* Rh2PdSn (space group I4/mmm): PET-OMAD-S (machine-learned potential) shear modulus (Hill average) 62.41 GPa, Young's modulus (Hill average) 169.4 GPa, elastic constant C11 256.7 GPa, elastic constant C12 140.5 GPa, elastic constant C13 186.1 GPa, elastic constant C33 253.2 GPa
* triclinic PdSeI2 (space group P-1, triclinic): MACE-MPA-0+D3(BJ) (machine-learned potential) shear modulus (Hill average) 8.41 GPa, Young's modulus (Hill average) 22.35 GPa, Poisson's ratio (Hill average) 0.330, longitudinal speed of sound in a polycrystal 2.310 km/s, transverse speed of sound in a polycrystal 1.165 km/s, elastic Debye temperature 126.0 K
* orthorhombic ordered Pt2Al0.5Ga0.5 (space group Pmc21, orthorhombic): SevenNet-l3i5 (machine-learned potential) shear modulus (Hill average) 38.33 GPa, Young's modulus (Hill average) 107.9 GPa, highest zone-centre vibration of the computed cell 387.3 cm⁻¹, Poisson's ratio (Hill average) 0.408, longitudinal speed of sound in a polycrystal 3.927 km/s, transverse speed of sound in a polycrystal 1.551 km/s
* In2Al5P4Sb3 (space group Cm): PET-OMat-S+D3(BJ) (machine-learned potential) shear modulus (Hill average) 31.86 GPa, Young's modulus (Hill average) 81.99 GPa, Poisson's ratio (Hill average) 0.287, Vickers hardness (empirical estimate) 4.811 GPa
* trigonal SrMgCu2Ga2 (space group P-3m1, trigonal): PET-MAD-S 1.6 (machine-learned potential) shear modulus (Hill average) 37.85 GPa, Young's modulus (Hill average) 94.64 GPa, elastic constant C11 139.4 GPa, elastic constant C12 44.77 GPa, elastic constant C13 25.42 GPa, elastic constant C33 107.3 GPa
* triclinic Ag2HgGeTe3S (space group P1, triclinic): PET-OMAD-S (machine-learned potential) shear modulus (Hill average) 11.30 GPa, Young's modulus (Hill average) 30.89 GPa, highest zone-centre vibration of the computed cell 320.1 cm⁻¹, energy of mixing from Ag2HgGeTe4 and Ag2HgGeS4 in the I-4 structure 10.75 meV/atom, Poisson's ratio (Hill average) 0.367, longitudinal speed of sound in a polycrystal 2.880 km/s
* orthorhombic La3ZnCd2Ga9 (space group F222, orthorhombic): MACE-MPA-0 (machine-learned potential) shear modulus (Hill average) 33.31 GPa, Young's modulus (Hill average) 85.32 GPa, highest zone-centre vibration of the computed cell 234.9 cm⁻¹, energy of mixing from LaZnGa3 and LaCdGa3 in the I-4m2 structure 1.236 meV/atom, Poisson's ratio (Hill average) 0.281, longitudinal speed of sound in a polycrystal 3.972 km/s
* orthorhombic LaThPt4Si4 (space group Cmmm, orthorhombic): SevenNet-l3i5 (machine-learned potential) shear modulus (Hill average) 38.92 GPa, Young's modulus (Hill average) 107.1 GPa, highest zone-centre vibration of the computed cell 377.0 cm⁻¹, energy of mixing from ThPt2Si2 and LaPt2Si2 in the I4/mmm structure 0.908 meV/atom, Poisson's ratio (Hill average) 0.376, longitudinal speed of sound in a polycrystal 4.138 km/s
* cubic MgFeRhPt (space group F-43m, cubic): PET-OMat-S (machine-learned potential) shear modulus (Hill average) 60.01 GPa, Young's modulus (Hill average) 159.2 GPa, elastic constant C11 193.3 GPa, elastic constant C12 133.2 GPa, elastic constant C44 94.99 GPa, Poisson's ratio (Hill average) 0.327
* Hf2Zr2VN5 (space group C2/m): PET-OMat-S (machine-learned potential) shear modulus (Hill average) 127.0 GPa, Young's modulus (Hill average) 323.8 GPa, Poisson's ratio (Hill average) 0.274, longitudinal speed of sound in a polycrystal 6.520 km/s, transverse speed of sound in a polycrystal 3.637 km/s, elastic Debye temperature 535.4 K
* orthorhombic Ti5Nb4 (space group Fmmm, orthorhombic): PET-MAD-S 1.6 (machine-learned potential) (remark: doubtful: it relaxed to a cell whose proportions differ from the given one's by over 8%) shear modulus (Hill average) 17.71 GPa, Young's modulus (Hill average) 50.46 GPa, highest zone-centre vibration of the computed cell 207.8 cm⁻¹, Poisson's ratio (Hill average) 0.424, longitudinal speed of sound in a polycrystal 4.600 km/s, transverse speed of sound in a polycrystal 1.666 km/s
* hexagonal MnPdCo6 (space group P-6m2, hexagonal): PET-OMat-S (machine-learned potential) shear modulus (Hill average) 69.50 GPa, Young's modulus (Hill average) 179.3 GPa, elastic constant C11 246.8 GPa, elastic constant C12 116.3 GPa, elastic constant C13 73.60 GPa, elastic constant C33 261.9 GPa
* monoclinic La2PdRh (space group Pm, monoclinic): MACE-MPA-0 (machine-learned potential) shear modulus (Hill average) 17.64 GPa, Young's modulus (Hill average) 48.59 GPa, energy of mixing from LaRh and LaPd in the Cmcm structure -9.685 meV/atom, Poisson's ratio (Hill average) 0.377, longitudinal speed of sound in a polycrystal 3.320 km/s, transverse speed of sound in a polycrystal 1.475 km/s
* orthorhombic CaCuBi (space group Pnma, orthorhombic): DFT (r2SCAN) (remark: doubtful: it relaxed to a cell whose proportions differ from the given one's by over 8%) shear modulus (Hill average) 30.80 GPa, Young's modulus (Hill average) 76.72 GPa, Poisson's ratio (Hill average) 0.245, longitudinal speed of sound in a polycrystal 3.619 km/s, transverse speed of sound in a polycrystal 2.102 km/s, elastic Debye temperature 238.1 K
* Rh4NiIn5 (space group P4/mmm): MACE-MPA-0 (machine-learned potential) shear modulus (Hill average) 43.76 GPa, Young's modulus (Hill average) 118.6 GPa, elastic constant C11 165.0 GPa, elastic constant C12 122.8 GPa, elastic constant C13 122.7 GPa, elastic constant C33 164.1 GPa
* CsCuSe (space group Cmcm): PET-MAD-S 1.6 (machine-learned potential) shear modulus (Hill average) 6.77 GPa, Young's modulus (Hill average) 17.64 GPa, Poisson's ratio (Hill average) 0.302, longitudinal speed of sound in a polycrystal 2.402 km/s, transverse speed of sound in a polycrystal 1.279 km/s, elastic Debye temperature 127.9 K